DFT results

[r2SCAN+U] CeCrOsO₆ [No. 149]: magnetic moment = 0.00 μB/atom